DFT results

ordered ZrS<sub>0.5</sub>Se<sub>1.5</sub>, ultrathin sheet by HSE03 → E<sub>vac</sub> − E<sub>CBM</sub> 5.44 eV